Computed values

## hexagonal Nb2AlB6 (P6/mmm, #191), neutral V(Nb) center
r²SCAN results
change of the net moment by a vacancy: 0.00 μB

## SrIr2Ge2 (I4/mmm)
r²SCAN results
mean energy of a set of vacancies: 1.65 eV

## monoclinic HgGa4As4S (Cm, #8)
HSE06+D3 results
theoretical band gap: 1.3 eV

## tetragonal Ag2CdSnTe4 (I-42m, #121)
r²SCAN+rVV10 results
density: 5.95 g/cm³
energy above competing phases: 24 meV/atom
cohesive energy: 2.84 eV/atom

## triclinic CuAl7Ru8O32 (P-1, #2)
r²SCAN results
shear modulus: 109 GPa
Young's modulus: 283 GPa

## trigonal TiCr3Al2C2 (P3m1, #156)
r²SCAN results
formation energy: -0.3 eV/atom

## cubic Pb2MgTeO6 (Fm-3m, #225)
r²SCAN+rVV10 results
formation energy: -1.7 eV/atom

## AgCd3InS5 (P1)
r²SCAN+rVV10 results
shear modulus: 15 GPa
Young's modulus: 41 GPa

## orthorhombic Sc6GaSi2 (Immm, #71)
r²SCAN results
remark: the magnetic order is undecided
net magnetic moment: 0.0 μB/atom

## triclinic Ga11WSe30 (P1, #1)
r²SCAN+rVV10 results
volume: 26 Å³/atom

## monoclinic ScMo2O6 (P21, #4)
r²SCAN+U results
largest atomic moment: 1.05 μB
magnetisation: 0.00 T

## tetragonal barium copper sulfur fluoride (P4/nmm, #129)
r²SCAN results
density: 5.51 g/cm³
energy above competing phases: -7 meV/atom
cohesive energy: 4.72 eV/atom

## cubic YCu6O8 (Fm-3m, #225)
r²SCAN results
bulk modulus: 144 GPa

## WFe2 (P63/mmc), (10-13) surface
r²SCAN results
surface energy: 2.9 J/m2

## Sr2CaMoO6 (P21/c), (111) surface
r²SCAN results
ionization energy: 5.5 eV

## tetragonal Ag2SiP2 (I-42d, #122)
HSE06 with spin-orbit coupling where it matters, averaged at 300 K, over all directions results
mean hole mass in HSE06: 0.28 mₑ

## monoclinic Tl3InS2 (C2/m, #12)
HSE06 results
theoretical band gap: 0.0 eV

## zircon-type scandium vanadate
r²SCAN results
depth of the self-trapped electron's level: 1.03 eV
electron self-trapping energy: 0.17 eV
depth of the level of an electron self-trapped on V: 1.03 eV

## AgZn2GaSe4 (I-42m)
r²SCAN results
binding energy of a hydrogen-like donor: 16.0 meV
orbital radius of a hydrogen-like donor: 44.8 Å
static permittivity that screens a point charge: 10.0

## monoclinic AgHg2InS4 (Cm, #8)
HSE06+D3 results
formation energy: -0.4 eV/atom

## CaGa2Sb2O7 (R32)
r²SCAN results
formation energy: -2.0 eV/atom

## ZrTaN2 (P4/mmm)
r²SCAN+rVV10 results
shear modulus: 155 GPa
Young's modulus: 399 GPa

## monoclinic InAsTe3 (P21/c, #14)
r²SCAN+rVV10 results
volume: 34 Å³/atom

## B20 rhenium monosilicide
r²SCAN results
density: 13.14 g/cm³
energy above competing phases: 53 meV/atom
cohesive energy: 6.31 eV/atom
states at Fermi level: 0.62 per eV per atom
experiment: density = 13.04 g/cm³ (X-ray)

## tetragonal Li2CaTiO4 (I-42m, #121)
r²SCAN results
density: 3.10 g/cm³
energy above competing phases: 25 meV/atom
cohesive energy: 5.59 eV/atom

## tetragonal BaMgSi (P4/nmm, #129)
r²SCAN results
energy of the cheapest swap of two unlike atoms: 2.91 eV

## trigonal Hf3IrCu2 (P-3m1, #164), (10-10)-oriented surface
r²SCAN results
work function: 3.8 eV

## cubic Ti4Ni2O (Fd-3m, #227), (1 0 0)-oriented surface
r²SCAN results
surface energy: 2.4 J/m2

## cubic YZrFe4 (F-43m, #216)
r²SCAN results
largest atomic moment: 2.56 μB
magnetisation: 0.86 T
size of the spin polarisation at Fermi level: 16 %

## tetragonal Mg8CdBe7Te16 (I-4, #82)
HSEsol results
theoretical band gap: 2.8 eV

## Al4GeO8 (C2/m)
a fit to the RPA's screening (on r²SCAN's bands) results
inverse range of the screening: 1.46 Å⁻¹

## rhombohedral ZnAlAsSe (R3m, #160), temperature: 300, carriers: electrons, doping: 19
r²SCAN results
mobility of electrons at 300 K by AMSET along the second-best axis: 612 cm²/(V s)
share of polar phonons in the pure crystal's scattering of electrons at 300 K: 97 %
rate at which polar phonons scatter electrons in the pure crystal at 300 K: 17.9 per ps
mobility with 10¹⁹ electrons per cm³ at 300 K by AMSET: 415 cm²/(V s)
conductivity with 10¹⁹ electrons per cm³ at 300 K by AMSET: 665 S/cm
peak power factor with electrons at 300 K by AMSET along the best axis: 7.9 μW/(cm K²)